First-principles data

## TaHfC2 [#166]
DFT-PBEsol results
density: 13.82 g/cm³
mean distance to the nearest neighbour: 2.245 Å
lattice constant a: 3.189 Å
mean distance from the Hf site to its 6 nearest neighbours: 2.286 Å
measured: Ta0.5Hf0.5C (alloy, rock salt, Fm-3m): density = 13.6 g/cm³ (X-ray diffraction)

## Pt4MoW6Nb [#6]
SevenNet-l3i5 (machine-learned potential) results
formation energy: -0.14 eV per atom

## MoP [#187], (0001) biaxial strain, ε = -1.2%
AM05 results
density of states within about 0.2 eV of the Fermi level: 0.362 states/eV per atom
mean Fermi velocity: 6.595 10⁵ m/s

## B3NAs2 [Imm2]
GFN1-xTB (tight binding) results
hole mass (harmonic mean over directions): 0.264 m_e

## HfGeO4 [P21/c]
DFT-PBEsol results
electron effective mass: 0.41 electron masses

## SnMg2GeO6 [#146]
SevenNet-l3i5 (machine-learned potential) results
lowest optical phonon at the zone centre (negative if imaginary): 161.0 cm⁻¹

## PbAgCa2 [#38]
PET-MAD-S 1.6 (machine-learned potential) results
volume: 28.9 Å³ per atom

## GaAlCs2S4 [#5], (001) biaxial strain, ε = -1.2%
DFT-r2SCAN results
hole mass (harmonic mean over directions): 2.031 m_e
energy relative to the unstrained cell: 1.088 meV/atom
mean in-plane stress, positive in tension: -0.395 GPa